Relaxed structures from a DFT study of the 180° domain wall on (11-20) in wurtzite Al0.667Mg0.167Zr0.167N

They can include metastable forms and reference structures, such as a clean host or a free molecule. Learned potentials proposed many of the starting structures, and made any amorphous part.

The alloy with the wall at one place (Al80Mg20N120Zr20), relaxed in r2SCAN+rVV10:
240
Lattice="10.0654 0 0.0029 0 11.2374 -0.0075 0.0068 2.7922 24.3795" pbc="T T T"
N 0.305 4.82 0.638
N 0.447 10.413 0.672
N 2.858 3.098 0.819
Zr 4.982 3.141 0.816
Al 2.202 4.943 0.833
N 5.344 5.113 0.843
N 2.859 8.682 0.816
Al 9.875 8.653 0.836
Al 2.381 10.485 0.793
N 7.677 3.123 0.943
Al 9.674 3.146 0.865
Al 7.314 4.97 0.92
Al 4.757 8.643 0.948
Mg 7.318 10.564 0.853
N 7.984 8.714 0.985
N 5.171 10.483 1.019
Zr 9.997 0.392 2.29
N 0.427 7.743 2.303
N 2.686 0.34 2.388
N 7.957 0.467 2.414
Al 2.28 2.261 2.434
N 7.85 5.74 2.45
Mg 9.854 5.786 2.415
Al 4.715 5.899 2.424
Al 2.312 7.721 2.382
N 5.188 7.669 2.421
Al 7.287 2.22 2.538
N 0.365 2.398 2.464
N 2.777 5.823 2.464
Al 4.648 11.5 2.48
N 5.357 2.024 2.559
Mg 7.246 7.64 2.551
N 5.394 4.778 3.849
N 2.846 3.068 4.047
Al 7.35 4.908 3.991
Mg 4.615 8.711 4.033
N 2.495 8.782 3.997
Zr 7.294 10.599 4.045
Al 4.749 3.025 4.067
N 7.896 3.052 4.117
Al 2.209 4.904 4.089
Zr 0.032 8.638 4.1
Al 2.29 10.656 4.061
N 5.234 10.697 4.075
N 0.321 10.76 4.107
Al 9.81 3.143 4.152
N 0.346 4.889 4.223
N 7.969 8.701 4.215
Zr 4.899 5.779 5.627
N 7.821 5.881 5.562
N 5.498 7.763 5.645
N 2.857 11.623 5.559
Al 4.721 11.64 5.622
N 0.346 2.157 5.711
Al 2.258 2.174 5.671
N 5.352 2.19 5.664
Al 7.276 2.211 5.71
N 2.837 5.691 5.686
Al 9.742 5.792 5.73
Al 7.406 7.702 5.711
N 7.892 11.602 5.746
Al 9.804 11.607 5.686
Mg 2.263 7.65 5.773
N 0.184 7.606 5.862
N 0.178 10.457 7.119
N 7.952 2.962 7.245
Mg 2.259 10.51 7.166
N 5.413 10.741 7.189
N 2.827 3.051 7.3
Al 4.745 3.091 7.258
Al 9.801 3.143 7.267
N 5.32 4.826 7.302
N 0.284 4.939 7.33
Al 2.232 4.93 7.337
Al 7.353 10.604 7.258
Mg 7.368 4.925 7.359
N 2.903 8.613 7.447
Al 9.74 8.609 7.361
Zr 4.903 8.689 7.355
N 7.786 8.71 7.372
N 5.423 2.171 8.772
Al 7.318 2.24 8.805
N 7.838 11.571 8.832
Zr 9.993 11.551 8.823
N 0.351 2.341 8.895
Al 2.236 2.283 8.94
N 2.698 5.871 8.925
Al 9.827 5.893 8.947
N 0.322 7.746 8.921
Al 2.23 7.693 8.944
Mg 4.776 5.849 9.018
N 7.959 5.949 9.011
Al 7.33 7.662 9.001
N 2.573 11.586 8.99
Zr 4.703 11.569 8.977
N 5.466 7.858 9.119
N 7.942 3.191 10.304
N 2.708 3.131 10.521
Mg 4.812 3.193 10.456
Al 9.897 3.267 10.47
N 0.333 5.027 10.537
Al 2.262 4.972 10.531
Al 7.288 5.038 10.525
N 2.756 8.693 10.509
N 0.162 10.395 10.49
Al 2.146 10.468 10.507
N 5.475 4.971 10.611
N 7.978 8.471 10.563
Al 9.892 8.521 10.56
Al 4.711 8.674 10.619
Zr 7.499 10.418 10.558
N 5.369 10.484 10.649
N 2.396 11.555 12.013
N 4.876 1.984 12.148
Al 2.909 2.139 12.086
Zr 7.885 2.323 12.168
N 9.941 2.369 12.203
Al 0.392 5.887 12.239
N 2.341 5.881 12.231
Al 2.894 7.687 12.22
N 9.981 7.696 12.243
Mg 0.295 11.582 12.181
N 7.427 11.584 12.226
N 7.616 5.792 12.257
Mg 5.442 6.005 12.279
Al 8.054 7.592 12.277
N 4.752 7.917 12.265
Al 5.482 11.487 12.277
N 7.375 8.589 13.641
N 2.279 8.643 13.713
Zr 2.878 10.548 13.717
N 2.464 3.058 13.76
Al 0.502 3.223 13.795
Zr 5.262 3.153 13.831
Al 2.872 5.02 13.845
Al 0.399 8.577 13.841
Al 5.533 8.61 13.803
N 10.037 10.44 13.82
Al 8.03 5.041 13.902
N 9.955 4.989 13.856
Mg 7.921 10.458 13.855
N 5.029 10.606 13.874
N 7.355 3.197 13.976
N 4.736 5.055 13.972
N 5.014 7.724 15.333
N 9.861 2.403 15.402
Mg 2.965 7.635 15.43
Al 5.585 11.55 15.447
Zr 0.173 11.577 15.412
N 2.284 11.669 15.429
Al 2.914 2.251 15.48
Al 7.952 2.296 15.534
N 2.288 5.725 15.461
N 7.357 5.755 15.478
Al 0.437 5.905 15.464
Al 5.471 5.939 15.487
Mg 7.89 7.748 15.456
N 10.005 7.721 15.454
N 4.85 2.096 15.576
N 7.556 11.634 15.581
N 4.908 10.623 16.933
N 2.294 3.165 16.953
Al 0.44 3.27 17.009
Al 2.931 4.962 17.041
Al 5.47 3.189 17.076
N 7.392 3.159 17.096
N 4.851 4.964 17.066
Al 7.952 5.006 17.058
N 9.868 5.031 17.078
Al 0.35 8.504 17.092
Mg 5.515 8.585 17.068
Zr 2.863 10.462 17.067
Al 7.977 10.537 17.092
N 2.25 8.568 17.183
N 9.991 10.447 17.158
N 7.558 8.791 17.274
N 4.947 2.257 18.576
N 9.931 2.322 18.624
N 7.582 11.643 18.61
Mg 2.921 2.32 18.689
Al 7.989 2.312 18.66
N 2.317 5.806 18.711
Al 0.43 5.862 18.665
Al 5.398 5.895 18.676
N 7.358 5.871 18.659
Al 2.934 7.648 18.727
N 4.761 7.616 18.652
Al 7.982 7.682 18.706
Zr 5.387 11.591 18.682
N 9.912 7.684 18.762
Zr 0.419 11.576 18.802
N 2.494 11.457 18.853
Al 7.934 4.949 20.226
N 9.865 4.919 20.223
Al 0.421 3.136 20.303
N 7.543 3.099 20.278
Mg 5.463 3.156 20.304
Al 2.947 4.943 20.326
N 4.833 5.082 20.311
Mg 5.346 8.504 20.328
Al 0.481 8.604 20.315
N 2.345 8.692 20.253
Zr 7.873 10.45 20.306
N 2.283 3.143 20.435
N 7.456 8.505 20.35
Al 2.97 10.444 20.434
N 4.889 10.54 20.413
N 9.955 10.491 20.482
Al 5.517 5.922 21.833
N 7.481 5.861 21.824
N 4.724 13.178 21.821
Al 7.995 13.428 21.846
Al 5.369 11.467 21.939
N 7.291 11.626 21.878
Al 2.869 13.317 21.851
N 9.946 13.324 21.901
N 2.291 5.739 21.967
Zr 0.261 5.828 22.038
Mg 2.96 7.718 21.999
Al 7.919 7.672 21.954
N 9.881 7.86 21.952
N 2.363 11.443 21.986
Al 0.476 11.476 22.038
N 4.976 7.65 22.115
N 7.262 2.897 23.379
N 4.864 4.948 23.379
Zr 5.243 2.92 23.51
Al 0.512 2.98 23.487
N 2.505 3.023 23.53
Al 2.898 4.902 23.503
Al 0.467 8.722 23.53
Al 5.441 8.663 23.523
N 9.909 10.53 23.528
Mg 7.807 4.812 23.554
N 7.406 8.536 23.568
Al 2.98 10.513 23.568
N 5.027 10.551 23.572
Zr 7.777 10.559 23.636
N 2.365 8.787 23.665
N 9.938 4.714 23.786

The alloy with the wall at one place (Al80Mg20N120Zr20), relaxed in r2SCAN+rVV10:
240
Lattice="10.0654 0 0 0 11.2374 0 0.0138 2.776 24.3813" pbc="T T T"
N 0.308 4.82 0.639
N 0.448 10.414 0.675
N 2.862 3.098 0.818
Zr 4.986 3.142 0.811
Al 2.204 4.943 0.833
N 5.348 5.114 0.84
N 2.86 8.682 0.816
Al 9.877 8.654 0.835
Al 2.383 10.485 0.791
N 7.682 3.124 0.943
Al 9.678 3.145 0.863
Al 7.318 4.971 0.918
Al 4.759 8.643 0.943
Mg 7.322 10.567 0.853
N 7.986 8.716 0.984
N 5.173 10.483 1.01
Zr 10.006 0.39 2.294
N 0.43 7.745 2.306
N 2.689 0.339 2.388
N 7.965 0.467 2.413
Al 2.285 2.261 2.432
N 7.855 5.742 2.447
Mg 9.858 5.787 2.413
Al 4.72 5.9 2.419
Al 2.314 7.721 2.383
N 5.193 7.669 2.414
Al 7.294 2.221 2.537
N 0.37 2.397 2.466
N 2.781 5.824 2.464
Al 4.653 11.501 2.475
N 5.364 2.025 2.551
Mg 7.251 7.642 2.551
N 5.402 4.779 3.84
N 2.854 3.068 4.045
Al 7.358 4.91 3.989
Mg 4.622 8.713 4.024
N 2.503 8.779 4
Zr 7.304 10.603 4.046
Al 4.758 3.027 4.057
N 7.905 3.054 4.119
Al 2.214 4.904 4.09
Zr 0.036 8.637 4.107
Al 2.298 10.653 4.063
N 5.242 10.697 4.055
N 0.332 10.758 4.117
Al 9.819 3.144 4.153
N 0.352 4.891 4.222
N 7.973 8.704 4.217
N 5.365 2.191 5.65
Zr 4.903 5.778 5.618
N 7.827 5.882 5.559
N 5.498 7.758 5.633
N 2.87 11.621 5.561
Al 4.735 11.641 5.594
N 0.361 2.161 5.715
Al 2.268 2.174 5.666
Al 7.293 2.212 5.714
N 2.841 5.686 5.692
Al 9.745 5.79 5.728
Al 7.409 7.701 5.71
N 7.917 11.607 5.742
Al 9.824 11.611 5.696
Mg 2.261 7.645 5.779
N 0.185 7.607 5.871
N 0.191 10.467 7.144
N 5.459 10.719 7.12
Al 4.75 3.103 7.236
Mg 2.279 10.516 7.182
Al 7.388 10.597 7.25
N 7.975 2.964 7.254
N 2.838 3.051 7.297
Al 9.821 3.131 7.288
N 5.346 4.824 7.287
N 0.284 4.93 7.326
Al 2.219 4.925 7.347
Zr 4.884 8.685 7.335
Mg 7.388 4.921 7.358
Al 9.743 8.611 7.375
N 7.798 8.708 7.375
N 2.882 8.614 7.458
N 5.426 2.207 8.73
Al 7.335 2.233 8.797
N 7.816 11.574 8.83
Al 2.295 2.249 8.921
N 0.367 2.311 8.913
N 2.619 5.853 8.935
Al 9.882 5.909 8.933
Al 2.221 7.671 8.937
N 0.285 7.768 8.941
Zr 10.048 11.53 8.867
Zr 4.827 11.585 8.887
Mg 4.789 5.83 8.966
N 7.97 5.956 8.992
Al 7.311 7.64 8.964
N 5.416 7.773 9.028
N 2.688 11.572 9.01
N 7.526 3.175 10.404
Mg 5.374 3.196 10.52
N 2.385 3.125 10.588
Al 0.484 3.243 10.608
Al 2.94 4.984 10.641
Al 8.018 5.016 10.6
N 9.965 4.991 10.619
Al 0.407 8.599 10.646
N 2.335 8.672 10.604
Al 2.915 10.448 10.59
Zr 7.746 10.429 10.607
N 9.834 10.396 10.556
N 4.748 4.983 10.723
N 7.368 8.458 10.665
Al 5.421 8.555 10.713
N 5.005 10.455 10.661
N 2.475 11.532 12.036
N 4.844 1.994 12.126
Al 2.941 2.152 12.091
Mg 0.421 11.521 12.143
Zr 7.961 2.278 12.162
N 10.019 2.311 12.206
N 7.534 5.786 12.246
Al 0.404 5.889 12.214
N 2.3 5.888 12.232
Al 2.918 7.695 12.186
N 9.904 7.707 12.199
N 7.304 11.578 12.218
Mg 5.444 5.955 12.259
Al 7.999 7.611 12.261
N 4.756 7.9 12.257
Al 5.404 11.471 12.253
N 2.265 8.617 13.705
N 7.363 8.582 13.671
N 2.47 3.06 13.771
Zr 5.265 3.145 13.816
Al 0.512 3.219 13.808
Al 2.87 5.023 13.849
N 9.937 4.987 13.836
Al 0.375 8.562 13.83
Al 5.518 8.6 13.826
N 10.043 10.437 13.803
Zr 2.867 10.522 13.77
Mg 7.898 10.462 13.842
N 7.368 3.177 13.947
Al 8.014 5.032 13.893
N 5.002 10.594 13.889
N 4.735 5.043 13.989
N 4.991 7.714 15.345
N 9.857 2.403 15.402
Mg 2.943 7.624 15.431
N 9.997 7.713 15.448
Al 5.579 11.545 15.446
Zr 0.156 11.573 15.404
Al 2.915 2.252 15.483
Al 7.947 2.296 15.526
N 2.273 5.715 15.465
N 7.348 5.745 15.473
Al 0.423 5.896 15.456
Al 5.46 5.931 15.493
Mg 7.886 7.739 15.465
N 2.268 11.672 15.452
N 4.852 2.093 15.569
N 7.555 11.631 15.576
N 4.902 10.623 16.938
N 2.291 3.162 16.958
Al 0.438 3.267 17.01
Al 2.925 4.958 17.043
Al 5.464 3.186 17.072
N 7.386 3.154 17.09
N 4.844 4.96 17.072
Al 7.945 5.001 17.056
N 9.86 5.027 17.073
Al 0.344 8.5 17.088
Mg 5.505 8.581 17.071
Zr 2.855 10.462 17.082
Al 7.972 10.531 17.088
N 2.242 8.566 17.184
N 9.981 10.442 17.15
N 7.548 8.787 17.278
N 4.942 2.253 18.573
N 9.926 2.321 18.622
N 7.584 11.641 18.608
Mg 2.917 2.316 18.691
Al 7.985 2.311 18.656
N 2.311 5.804 18.712
Al 0.424 5.859 18.662
Al 5.392 5.892 18.677
N 7.353 5.867 18.658
Al 2.929 7.645 18.727
N 4.755 7.613 18.655
Al 7.976 7.678 18.706
Zr 5.39 11.59 18.682
N 9.906 7.682 18.758
Zr 0.406 11.574 18.798
N 2.48 11.457 18.863
Al 7.931 4.947 20.225
N 9.861 4.917 20.22
Al 0.418 3.135 20.302
N 7.539 3.097 20.275
Mg 5.46 3.155 20.299
Al 2.944 4.942 20.325
N 4.83 5.079 20.312
Mg 5.342 8.503 20.328
Al 0.477 8.603 20.314
N 2.341 8.691 20.253
Zr 7.87 10.446 20.306
N 2.28 3.143 20.436
N 7.452 8.502 20.351
Al 2.965 10.443 20.436
N 4.885 10.538 20.412
N 9.95 10.489 20.48
Al 5.516 5.921 21.831
N 7.48 5.86 21.824
N 4.722 13.176 21.817
Al 7.994 13.427 21.843
N 9.88 7.858 21.949
Al 5.367 11.465 21.937
N 7.29 11.625 21.877
Al 2.867 13.316 21.851
N 9.944 13.323 21.899
N 2.29 5.738 21.966
Zr 0.26 5.827 22.036
Mg 2.958 7.717 21.998
Al 7.918 7.67 21.954
N 2.361 11.443 21.989
Al 0.474 11.475 22.037
N 4.975 7.648 22.115
N 7.265 2.898 23.377
N 4.863 4.947 23.377
Zr 5.245 2.92 23.504
Al 0.511 2.979 23.487
N 2.504 3.023 23.529
Al 2.897 4.901 23.502
Al 0.467 8.721 23.53
Al 5.442 8.663 23.521
N 9.909 10.529 23.526
Mg 7.81 4.812 23.553
N 7.408 8.537 23.567
Al 2.979 10.512 23.568
N 5.025 10.55 23.569
Zr 7.778 10.561 23.636
N 2.365 8.787 23.665
N 9.94 4.714 23.782

The alloy with the wall at one place (Al80Mg20N120Zr20), relaxed in r2SCAN+rVV10:
240
Lattice="10.0654 0 0 0 11.2374 0 0.0138 2.776 24.3813" pbc="T T T"
N 0.313 4.818 0.644
N 0.452 10.413 0.679
N 2.865 3.097 0.823
Zr 4.989 3.14 0.821
Al 2.209 4.942 0.838
N 5.351 5.112 0.847
N 2.865 8.682 0.821
Al 9.881 8.652 0.839
Al 2.386 10.484 0.798
N 7.685 3.121 0.949
Al 9.681 3.143 0.868
Al 7.321 4.969 0.925
Mg 7.325 10.564 0.859
Al 4.764 8.643 0.952
N 7.99 8.713 0.987
N 5.177 10.483 1.019
Zr 10.006 0.388 2.3
N 0.435 7.742 2.307
N 2.692 0.337 2.393
N 7.965 0.463 2.422
Al 2.287 2.259 2.438
Mg 9.862 5.784 2.418
Al 4.723 5.898 2.428
Al 2.32 7.72 2.387
N 5.196 7.668 2.423
Al 7.295 2.217 2.544
N 0.372 2.394 2.469
N 7.859 5.739 2.454
N 2.785 5.822 2.468
Al 4.656 11.499 2.487
N 5.365 2.023 2.561
Mg 7.254 7.638 2.556
N 5.404 4.776 3.851
N 2.855 3.067 4.049
Al 7.36 4.905 3.996
Mg 4.626 8.71 4.035
N 2.506 8.78 4.002
Al 4.758 3.025 4.07
N 7.904 3.049 4.124
Al 2.218 4.902 4.094
Zr 0.041 8.634 4.107
Zr 7.306 10.598 4.056
Al 2.298 10.653 4.067
N 5.245 10.695 4.069
N 0.329 10.756 4.122
Al 9.819 3.14 4.155
N 0.355 4.887 4.226
N 7.978 8.698 4.22
Zr 4.907 5.778 5.63
N 7.833 5.876 5.566
N 5.508 7.759 5.645
N 2.866 11.62 5.563
Al 4.731 11.637 5.612
N 0.357 2.156 5.713
Al 2.268 2.173 5.672
N 5.361 2.188 5.665
Al 7.286 2.206 5.719
N 2.845 5.69 5.692
Al 9.754 5.786 5.732
Al 7.417 7.697 5.716
Al 9.815 11.607 5.701
Mg 2.274 7.65 5.782
N 7.906 11.6 5.758
N 0.197 7.602 5.867
N 0.176 10.461 7.144
Mg 2.257 10.512 7.175
N 5.44 10.726 7.157
N 7.963 2.954 7.258
N 2.838 3.053 7.296
Al 4.756 3.098 7.259
Al 9.814 3.127 7.275
N 5.334 4.83 7.304
N 0.291 4.929 7.335
Al 2.24 4.927 7.343
Al 7.373 10.592 7.268
Mg 7.382 4.922 7.364
Al 9.756 8.603 7.367
Zr 4.912 8.682 7.357
N 7.804 8.7 7.371
N 2.908 8.615 7.463
N 5.431 2.195 8.775
Al 7.328 2.24 8.819
N 0.363 2.31 8.898
Al 2.25 2.272 8.926
N 2.703 5.859 8.935
Al 9.837 5.889 8.943
N 0.329 7.744 8.932
N 7.809 11.542 8.874
Zr 9.98 11.52 8.87
Zr 4.728 11.582 8.917
Mg 4.803 5.823 9.033
N 7.966 5.947 9.02
Al 2.242 7.683 8.951
Al 7.353 7.67 9.001
N 2.623 11.592 8.972
N 5.485 7.855 9.113
N 7.991 3.171 10.334
N 2.709 3.124 10.522
Mg 4.787 3.158 10.511
Al 9.898 3.236 10.483
Al 7.309 5.03 10.54
N 0.348 10.363 10.487
Al 2.249 10.469 10.503
N 5.518 4.937 10.645
N 0.319 5.019 10.552
Al 2.234 4.981 10.558
N 7.998 8.492 10.585
Al 9.876 8.532 10.574
N 2.817 8.648 10.558
Zr 7.359 10.416 10.611
Al 4.72 8.612 10.652
N 5.251 10.507 10.652
N 2.764 11.589 11.992
N 5.475 1.966 12.079
Al 2.197 2.224 12.054
Zr 7.59 2.209 12.114
Al 2.232 7.625 12.109
N 0.318 7.679 12.148
N 8.011 11.494 12.138
Mg 10.064 11.508 12.136
N 0.236 2.338 12.153
N 2.693 5.842 12.163
N 7.903 5.84 12.195
Al 9.825 5.885 12.154
Mg 4.82 5.964 12.166
Al 7.294 7.639 12.189
N 5.395 7.893 12.159
Al 4.774 11.509 12.176
N 2.342 8.579 13.715
N 7.456 8.627 13.73
N 2.482 3.062 13.787
Zr 5.203 3.129 13.818
Al 0.471 3.252 13.823
Al 5.557 8.68 13.848
N 0.193 10.437 13.848
Zr 2.683 10.514 13.786
Al 2.868 5.02 13.851
Al 7.985 5.019 13.916
N 9.924 4.995 13.859
Al 0.389 8.533 13.852
Mg 7.985 10.468 13.853
N 4.9 10.619 13.858
N 7.345 3.187 13.954
N 4.761 5.036 14.001
N 5.017 7.734 15.332
N 9.85 2.421 15.41
Mg 2.983 7.619 15.432
Al 5.557 11.539 15.407
Al 2.91 2.257 15.508
Al 7.935 2.305 15.518
N 2.282 5.718 15.463
N 7.353 5.759 15.483
Al 0.432 5.898 15.461
Al 5.475 5.947 15.484
Mg 7.915 7.74 15.479
N 10.016 7.711 15.465
Zr 0.167 11.604 15.456
N 2.259 11.695 15.517
N 4.847 2.091 15.579
N 7.562 11.63 15.554
N 4.931 10.627 16.933
N 2.291 3.178 16.971
Al 0.438 3.28 17.023
Al 2.932 4.968 17.047
Al 5.468 3.196 17.075
N 7.388 3.158 17.092
N 4.851 4.972 17.071
Al 7.949 5.006 17.062
N 9.863 5.036 17.081
Al 0.357 8.506 17.101
Mg 5.522 8.582 17.072
Zr 2.885 10.459 17.096
Al 7.961 10.534 17.088
N 2.253 8.568 17.183
N 9.972 10.446 17.17
N 7.56 8.787 17.289
N 4.947 2.265 18.578
N 9.931 2.319 18.625
N 7.58 11.648 18.606
Mg 2.923 2.324 18.699
Al 7.988 2.314 18.658
N 2.318 5.81 18.717
Al 0.431 5.865 18.671
Al 5.398 5.898 18.68
N 7.36 5.871 18.665
Al 2.936 7.65 18.732
N 4.762 7.62 18.656
Al 7.986 7.681 18.716
Zr 5.396 11.602 18.683
N 9.916 7.686 18.767
Zr 0.423 11.575 18.811
N 2.499 11.46 18.871
Al 7.937 4.948 20.231
N 9.868 4.918 20.224
Al 0.423 3.136 20.309
N 7.546 3.099 20.279
Mg 5.466 3.16 20.306
Al 2.95 4.945 20.331
N 4.835 5.085 20.316
Mg 5.349 8.505 20.332
Al 0.484 8.606 20.323
N 2.349 8.695 20.258
Zr 7.873 10.449 20.303
N 2.285 3.146 20.442
N 7.46 8.504 20.359
Al 2.978 10.445 20.444
N 4.897 10.542 20.414
N 9.955 10.492 20.486
Al 5.522 5.923 21.838
N 7.486 5.861 21.829
N 4.729 13.178 21.823
Al 8 13.427 21.848
Al 5.375 11.467 21.941
N 7.298 11.625 21.878
Al 2.874 13.318 21.857
N 9.95 13.323 21.903
N 2.296 5.74 21.972
Zr 0.266 5.828 22.043
Mg 2.964 7.719 22.004
Al 7.924 7.672 21.961
N 9.887 7.86 21.956
N 2.368 11.444 21.994
Al 0.48 11.476 22.044
N 4.981 7.651 22.119
N 7.27 2.896 23.382
N 4.87 4.948 23.383
Zr 5.25 2.92 23.513
Al 0.516 2.979 23.493
N 2.509 3.023 23.535
Al 2.903 4.901 23.508
Al 0.473 8.721 23.537
Al 5.447 8.663 23.528
N 9.915 10.529 23.53
Mg 7.814 4.811 23.559
N 7.413 8.536 23.574
Al 2.986 10.513 23.574
N 5.033 10.551 23.574
Zr 7.783 10.559 23.639
N 2.371 8.787 23.67
N 9.944 4.714 23.785

The alloy with the wall at one place (Al80Mg20N120Zr20), relaxed in r2SCAN+rVV10:
240
Lattice="10.0654 0 0 0 11.2374 0 0.0138 2.776 24.3813" pbc="T T T"
N 0.312 4.821 0.643
N 0.452 10.414 0.68
N 2.865 3.099 0.824
Zr 4.989 3.142 0.821
Al 2.208 4.945 0.838
N 5.351 5.114 0.848
N 2.865 8.683 0.821
Al 9.881 8.654 0.837
Al 2.387 10.486 0.798
N 7.684 3.124 0.95
Al 9.681 3.146 0.869
Al 7.321 4.972 0.926
Mg 7.325 10.565 0.859
Al 4.763 8.644 0.952
N 7.99 8.714 0.987
N 5.176 10.484 1.018
Zr 10.007 0.39 2.298
N 0.435 7.744 2.308
N 2.694 0.34 2.393
N 7.966 0.465 2.42
Al 2.288 2.261 2.439
Mg 9.862 5.786 2.419
Al 4.724 5.899 2.429
Al 2.32 7.721 2.388
N 5.196 7.67 2.424
Al 7.295 2.219 2.543
N 0.373 2.397 2.47
N 7.859 5.74 2.456
N 2.785 5.824 2.47
Al 4.657 11.501 2.487
N 5.365 2.025 2.562
Mg 7.255 7.64 2.555
N 5.405 4.778 3.853
Al 7.362 4.907 3.997
Mg 4.627 8.711 4.038
N 2.507 8.781 4.004
Al 4.758 3.026 4.071
N 2.856 3.067 4.052
N 7.905 3.051 4.124
Al 2.219 4.904 4.096
Zr 0.044 8.635 4.108
Zr 7.308 10.598 4.053
Al 2.3 10.654 4.065
N 5.247 10.696 4.069
N 0.331 10.757 4.119
Al 9.821 3.141 4.156
N 0.356 4.888 4.228
N 7.981 8.699 4.221
Zr 4.91 5.779 5.633
N 7.836 5.877 5.568
N 5.511 7.761 5.649
N 2.869 11.62 5.562
Al 4.734 11.636 5.611
N 0.358 2.156 5.715
Al 2.269 2.173 5.675
N 5.361 2.189 5.666
Al 7.287 2.208 5.716
N 2.848 5.69 5.694
Al 9.757 5.787 5.735
Al 7.421 7.698 5.716
Al 9.817 11.606 5.699
Mg 2.279 7.649 5.785
N 7.908 11.602 5.754
N 0.201 7.601 5.869
N 0.181 10.457 7.138
Mg 2.26 10.505 7.169
N 5.445 10.726 7.158
N 7.962 2.958 7.253
N 2.838 3.051 7.303
Al 4.756 3.098 7.26
Al 9.813 3.129 7.277
N 5.335 4.83 7.308
N 0.294 4.929 7.338
Al 2.242 4.926 7.346
Al 7.381 10.594 7.265
Mg 7.383 4.923 7.364
Al 9.762 8.601 7.37
Zr 4.924 8.681 7.364
N 7.808 8.699 7.374
N 2.921 8.613 7.464
N 5.43 2.192 8.778
Al 7.331 2.24 8.812
N 0.353 2.314 8.901
Al 2.237 2.277 8.936
N 2.709 5.856 8.939
Al 9.843 5.885 8.949
N 0.342 7.74 8.935
Zr 10 11.519 8.866
Zr 4.713 11.582 8.91
N 7.827 11.551 8.862
Mg 4.809 5.825 9.039
N 7.971 5.941 9.022
Al 2.256 7.682 8.958
Al 7.368 7.663 9.006
N 2.605 11.592 8.967
N 5.499 7.851 9.123
N 7.983 3.168 10.332
N 2.675 3.124 10.538
Mg 4.755 3.171 10.488
Al 9.887 3.23 10.496
Al 7.312 5.035 10.546
N 0.343 10.365 10.493
Al 2.25 10.473 10.509
N 0.313 5.022 10.564
Al 2.23 4.987 10.562
N 8.023 8.482 10.58
Al 9.904 8.524 10.583
N 2.835 8.645 10.559
Zr 7.369 10.403 10.575
N 5.258 10.512 10.635
N 5.517 4.941 10.658
Al 4.743 8.615 10.657
N 2.79 11.608 11.976
N 5.43 1.977 12.08
Al 2.145 2.239 12.095
Zr 7.49 2.194 12.083
N 0.199 2.31 12.176
N 2.732 5.835 12.175
N 7.921 5.843 12.217
Al 9.822 5.885 12.181
Mg 4.813 5.965 12.196
Al 2.261 7.641 12.154
N 0.379 7.69 12.178
Al 7.34 7.673 12.228
N 5.478 7.931 12.186
Al 4.751 11.505 12.167
N 7.931 11.466 12.155
Mg 9.964 11.473 12.15
N 2.93 8.59 13.62
N 2.75 3.062 13.734
Zr 4.878 3.151 13.723
N 7.976 8.613 13.658
Zr 2.532 10.522 13.737
Al 9.781 3.247 13.781
Al 2.204 4.95 13.756
N 0.268 4.991 13.777
Al 7.333 5.061 13.848
Al 4.864 8.634 13.784
Al 9.818 8.553 13.773
N 0.418 10.379 13.775
Mg 7.316 10.448 13.794
N 5.056 10.642 13.84
N 7.771 3.185 13.889
N 5.417 5.026 13.913
N 5.039 7.716 15.35
Zr 0.078 11.542 15.384
Al 5.504 11.593 15.436
Al 2.871 2.25 15.501
N 9.841 2.362 15.464
N 2.316 5.698 15.458
N 7.414 5.795 15.542
Al 0.427 5.914 15.478
Al 5.517 5.957 15.547
Mg 2.933 7.592 15.454
N 10.052 7.723 15.459
Mg 7.865 7.757 15.502
N 7.526 11.618 15.548
N 2.207 11.709 15.503
N 4.865 2.138 15.554
Al 7.916 2.279 15.552
N 4.892 10.647 16.93
N 2.296 3.174 16.971
Al 0.447 3.261 17.022
Al 2.936 4.963 17.041
Al 5.466 3.203 17.061
N 7.381 3.165 17.096
N 4.851 4.974 17.073
Al 7.979 5.006 17.078
N 9.885 5.021 17.086
Al 0.364 8.507 17.089
Mg 5.494 8.604 17.078
N 9.95 10.444 17.138
Zr 2.85 10.483 17.075
Al 7.94 10.535 17.086
N 2.257 8.579 17.188
N 7.527 8.798 17.301
N 4.941 2.269 18.568
N 9.926 2.325 18.637
N 7.573 11.654 18.6
Mg 2.916 2.323 18.7
Al 7.984 2.319 18.663
N 2.322 5.813 18.716
Al 0.437 5.865 18.673
Al 5.402 5.9 18.687
N 7.364 5.869 18.675
N 4.762 7.62 18.66
Al 2.937 7.655 18.734
Al 7.98 7.683 18.716
Zr 5.381 11.605 18.683
N 9.912 7.689 18.758
Zr 0.401 11.578 18.787
N 2.475 11.465 18.865
N 9.869 4.923 20.229
Al 7.938 4.951 20.239
Al 0.423 3.139 20.313
N 7.541 3.103 20.283
Mg 5.461 3.162 20.302
Al 2.95 4.949 20.332
N 4.835 5.087 20.318
Mg 5.347 8.509 20.335
Al 0.479 8.61 20.317
N 2.343 8.697 20.258
Zr 7.867 10.452 20.299
N 2.284 3.15 20.444
N 7.458 8.508 20.362
Al 2.965 10.45 20.437
N 4.887 10.546 20.412
N 9.95 10.499 20.473
Al 5.521 5.926 21.84
N 7.485 5.864 21.835
N 4.727 13.18 21.821
Al 7.997 13.429 21.849
Al 5.37 11.469 21.94
N 7.294 11.626 21.875
Al 2.871 13.32 21.857
N 9.947 13.327 21.906
N 2.296 5.743 21.974
Zr 0.266 5.833 22.046
Mg 2.962 7.723 22.004
Al 7.924 7.675 21.963
N 9.885 7.864 21.953
N 2.364 11.447 21.991
Al 0.476 11.479 22.036
N 4.979 7.653 22.121
N 7.267 2.897 23.383
N 4.869 4.949 23.384
Zr 5.248 2.921 23.511
Al 0.515 2.981 23.494
N 2.509 3.025 23.535
Al 2.902 4.904 23.509
Al 0.472 8.725 23.535
Al 5.445 8.666 23.529
N 9.913 10.532 23.526
Mg 7.813 4.812 23.561
N 7.411 8.539 23.576
Al 2.983 10.516 23.572
N 5.03 10.553 23.574
Zr 7.782 10.562 23.637
N 2.369 8.79 23.671
N 9.944 4.715 23.789
